First-principles data

a (001)-oriented Mn(SCN)2 surface [C2/m] was studied in r2SCAN+rVV10, where its ionization energy equals 5.85 eV.
ScBC [P6_3/mmc] was studied in r²SCAN, where its magnetic moment equals 0.00 μB per atom.
Bi2PtO4 [P4/ncc] was studied in r2SCAN+rVV10, where its magnetic moment equals 0.00 μB per atom.
GdAg15Al7[BO3(OH)](BO4)7 [P1] was studied in r²SCAN, where its density equals 6.09 g/cm³.
Within r2SCAN+rVV10, LiTiO2F [C2/m] is found to have a volume of 10.5 Å³ per atom.
Within r2SCAN+rVV10, a (10-14)-oriented CaSnAs2 surface [R-3m] is found to have a work function of 4.39 eV.
Within r2SCAN+rVV10, LiTmHfSe4 [P4_122] is found to have a density of 6.34 g/cm³ and an energy above competing phases of 15 meV/atom.
A neutral O-site vacancy in BaLa3Al4O12 [Im-3m] (O-rich chemical potentials) was studied in r²SCAN, where its formation energy equals 0.30 eV.